rev-vdW-DF2 predicts that the band of the antisymmetric C-H stretch of CH3 bonded to N (the higher in wavenumber of 2 such; one mode per cell) at the reacting site after the step O-HfCl3* + MeNH2 → O-HfCl2(NHMe)* + HCl (earlier: HfCl4 binds at O-H and loses Cl as HCl) on (101) surface of α-cristobalite SiO2 with 4.9 Q³ silanols/nm² (1.6 nm² cell) (remark: not checked against measurements; the product may have lower forms) has an infrared band strength per cell for out-of-plane polarisation of 6.7 km/mol.